beta-Si3N4 (0001) with 6.0 OH and 6.0 NH groups per nm², reaction Mo(C6H6)2 → Mo(C6H6)* + C6H6, in-plane cell area 1.50 nm², pressure of the gas 10 Pa by transition-state theory on HSE06-D3(BJ)//r2SCAN+rVV10 (remark: r2SCAN+rVV10 missed its lab check on sticking probabilities; a lower path may exist; a structure isn't fully relaxed; an upper limit; from a constrained structure, not a true saddle; the final products' energy is unknown; the product isn't quite the equation's; the slab has a lower form; with estimated vibrations) => log10 of the net turnover frequency in s⁻¹ at 150 °C, neglecting competing reactions -26.2, log10 of the net turnover frequency in s⁻¹ at 250 °C, neglecting competing reactions -21.2, log10 of the net turnover frequency in s⁻¹ at 350 °C, neglecting competing reactions -17.8, log10 of the net turnover frequency in s⁻¹ at 450 °C, neglecting competing reactions -15.3
polar Pca2₁ orthorhombic ZrO2, (111) layer, -1% biaxial strain, lowest polarization-inversion path found with no constraint on the path, 32 formula units by DFT (r2SCAN) (remark: not checked against measurements) => polarisation switching barrier 37.0 meV per formula unit
activated complex of the insertion SiH2Cl2(g) + SiCl2(g) → SiHCl2SiHCl2(g), reaction path with 2S+1 = 1 by ωB97X-D3(BJ) => absolute value of the imaginary frequency 494 1/cm, sum of Hirshfeld atomic charges Σq over the fragment from reactant 1 0.00 e
the aqueous cleavage of the Si-N bond of Si(NH2)3-NHSiH3 (a cluster model of silicon nitride) by HF with H3PO4, 3 further explicit waters, etchant at 1 mol/L, its parts already together, associative path by ωB97M-V/SMD//B3LYP-D4 (remark: this method missed its lab check; the change with temperature is unreliable; probably overstates the barrier, as another protonated group would leave first; ωB97M-V's Si-N barriers are far below those from measured etch rates) => largest free energy barrier at 80 °C measured from the reactants or any preceding on- or off-pathway minimum 98.1 kJ/mol, log10 of the pseudo-first-order Eyring rate constant per bond in s⁻¹ at 80 °C and 1 mol/L preassociated etchant -1.6, largest free energy barrier at 160 °C measured from the reactants or any preceding on- or off-pathway minimum 97.6 kJ/mol, log10 of the pseudo-first-order Eyring rate constant per bond in s⁻¹ at 160 °C and 1 mol/L preassociated etchant 1.2
gaseous GaF3(C2H4), name: (ethylene)trifluorogallium by CCSD(T)//ωB97X-D3(BJ) (remark: not checked against measurements) => ionisation energy (vertical) 12.61 eV, adiabatic ionization energy (cation is a weakly bound complex of fragments) 10.68 eV, EA_ad (rearranged anion structure) 1.79 eV, vertical photodetachment energy of the anion in its rearranged form 3.21 eV
aqueous conversion of [Co(C3H6NO3)(H2O)4]⁺ (octahedral, quartet, ligand bound by 1 amine N and 1 carboxyl O, protonated at alcohol O) to [Co(C3H6NO3)(H2O)3]⁺ (octahedral, quartet, ligand bound by 1 alcohol OH, 1 amine N and 1 carboxyl O, protonated at coordinated alcohol O), balanced by liquid water; ligand, in any protonation state: L-serinate by LC-ωPBE-D3(BJ)/SMD//B3LYP-D4 with no outer waters (remark: not checked against measurements) => standard ΔG at 25 °C -5.2 kJ/mol
vanadium trialuminide [I4/mmm], vanadium self-interstitial, Strukturbericht D0_22 by DFT (r2SCAN) (remark: a host atom left its site as it relaxed) => defect relaxation volume (256-site supercell) 26.0 Å³, shortest defect–V distance 1.72 Å
Si-terminated fluorite NiSi2(111) roughened by a compact island of about half a monolayer of its own atoms, cleavage plane chosen to leave the surface layer 0.78 Å above the adjacent (Ni) layer, 151 Å² in-plane cell by DFT (r2SCAN) (remark: not checked against measurements) => share of surface-reflected electrons that conserve k∥ 0.61, electron band-switching probability on reflection 0.33
monoclinic hafnium(IV) oxide, silicon dopant on a hafnium site, charge +1, spin 1/2, about C1 symmetry, nucleus: Hf with 7 O at 2.03 to 2.27 Å, 2.15 Å from the atom with the most spin by r2SCAN on HSE06 geometries (remark: the isotropic part lacks core polarization) => isotropic component of the ¹⁷⁷Hf hyperfine tensor -8.63 MHz, ¹⁷⁷Hf anisotropic hyperfine parameter b (A∥ = a + 2b) 0.69 MHz
hydrogenated a-SiCN containing 39 atom % H (Si36N22C28H54 supercell), one He atom, most stable location in one simulation box, center-to-nearest-atom distance in undisturbed glass: 2.45 Å, shortest contact: He···H 2.53 Å by rev-vdW-DF2 on r2SCAN+rVV10 geometries (remark: not checked against measurements; the glass is a bond-switching model) => solution energy (relative to the free gas, negative if bound) -0.04 eV
bare h-La2O3(0001), N atom (in C2H6N; bonded to 2 C, and to 2 La of the surface) of the adsorbed product of the step SiMe3(NMe2) → SiMe3* + NMe2*, at a coverage of 0.83/nm² by PBEsol ΔSCF on r2SCAN+rVV10 geometries (remark: not checked against measurements; the product may have lower forms; a little less sure, as it converged slowly) => E_B(N 1s) − E_B(N 1s of N bonded to 2 C and one Si in SiMe3(NMe2) gas) -2.08 eV
melt-quenched amorphous InGaZnO4 (quench rate 270 K/ps), In atom (bonded to 6 O; to 5 O without the defect; 2.48 Å from the defect) at interstitial H (charge -1; as a hydroxyl; nearest metals Zn at 2.3 Å, In at 2.5 Å, In at 2.6 Å, In at 2.7 Å and In at 2.9 Å) by DFT (r2SCAN) (remark: not checked against measurements; a learned potential made the glass; metals trap two of the electrons, and in HSE06 such forms are almost never as stable as charge +1; without the cell's charged background, about 0.2 eV higher per unit of positive charge; with the core hole its sign may differ) => initial-state In 1s core-level binding energy shift relative to the In average in the defect-free film 0.15 eV, In 1s binding energy shift in the initial-state approximation, relative to the same atom without the defect -0.39 eV
non-crystalline GeO2, reaction Ge-O + HF → Ge-F + H-O of one molecule with one Ge-O bond, single site chosen for a low-energy product: bond length 1.77 Å, Ge under attack with 4 O neighbors, departing O with 2 Ge neighbors and a bond angle of 114° by transition-state theory on r2SCAN+rVV10 (remark: not checked against measurements; a learned potential made the glass; no tunnelling or back reaction) => lg A at 25 °C (prefactor A in s⁻¹, incl. ZPVE contribution) 13.6, decadic logarithm of the rate coefficient in s⁻¹ for a molecule in the site neighbouring the bond at 400 °C 9.8, log10 of the reaction rate per bond in s⁻¹ at 400 °C, in equilibrium with the gas at 1 bar 5.1, lg A at 400 °C (prefactor A in s⁻¹, incl. ZPVE contribution) 13.4, decadic logarithm of the rate coefficient in s⁻¹ for a molecule in the site neighbouring the bond at 900 °C 11.3, log10 of the reaction rate per bond in s⁻¹ at 900 °C, in equilibrium with the gas at 1 bar 5.3
[Fe(C4H3O6)(H2O)3] in water, octahedral, sextet, ligand bound by 1 alcohol O and 2 carboxyl O, protonated at alcohol O; ligand, in any protonation state: L-tartrate by B3LYP-D4/C-PCM with 12 explicit outer waters => mean bond length from Fe to the ligand's alcohol O 1.946 Å, Fe–O(ligand carboxyl) bond distance (mean) 2.034 Å, mean Fe–O(water) bond distance 2.078 Å, number of hydrogen bonds accepted from the solute by outer-shell water molecules 7, number of hydrogen bonds accepted from outer-sphere water molecules 8
NbRh [Pmma] by LAK (remark: not checked against measurements; the lattice has imaginary phonons at 295 K in one or more functionals) => ρ₀λ product along a (constant mean free path approximation) 12.0 ×10⁻¹⁶ Ω m², ρλ along the b axis at constant λ 6.67 ×10⁻¹⁶ Ω m², (ρ₀λ)_c, constant mean free path 7.63 ×10⁻¹⁶ Ω m², orientation-averaged ρ₀λ figure of merit in the constant-mean-free-path approximation 8.23 ×10⁻¹⁶ Ω m²
clean (110) surface of molybdenum, reaction [C5H4N]* + Hf(NMe2)4 → NMe2* + [C5H4N]Hf(NMe2)3* (Hf(NMe2)4 = tetrakis(dimethylamido)hafnium) at a full inhibitor layer of pyridine (bound by pyridine → C5H4N* + ½ H2; 4.6 per nm²), less one molecule per cell,, surface cell area 1.54 nm² by optB88-vdW//r2SCAN+rVV10 (remark: not checked against measurements; from a constrained structure, not a true saddle) => saddle-point energy relative to the isolated reactants 0.78 eV, energy barrier with respect to the adsorbed state 1.58 eV